First-principles data

Calculations on a free-standing (111) film of 3 cation layers cut from polar orthorhombic (Pca21) HfO2 (polar axis c, with 4 H2O taken up on each face per 45 Å² cell) with r²SCAN+rVV10 (remark: this method missed its lab check; includes the effect of the field from its faces' net charge) yield an energy of adsorption on the initially bare film, per H2O (negative when energetically favoured) of -1.338 eV.

Calculations on a polar o-phase (Pca21) ZrO2 (011) film with 6 layers of metal ions and vacuum on both sides (3 adsorbed H2O per face in a 38 Å² cell, negative face given 1 H⁺ taken from the positive face, polar direction c) with LDA on r²SCAN+rVV10 geometries (remark: not checked against measurements; rough, as the bare film leaves this phase) yield a change in total energy per cell when the adsorbate-free film takes up H2O (negative if stabilizing) of -8.616 eV.

With PBEsol on r²SCAN+rVV10 geometries, we obtain for a polar o-phase (Pca21) Hf0.5Zr0.5O2 (001) film with 6 layers of metal ions and vacuum on both sides (polar axis c, Hf and Zr in alternate planes, with 1 × (O replaced by NH) on each face per 26 Å² cell, faces named by its polarization as cut) (remark: not checked against measurements; the film left that phase as it relaxed, and what it became depends on the search; rough, as the bare film leaves this phase) an energy of reaction of the bare film with NH3 to release H2O, per O replaced by NH (exothermic if negative) of 0.856 eV.